Ni2SiO5 (Cmc21) was studied in r²SCAN, where its largest spin moment on one atom equals 1.110 μB.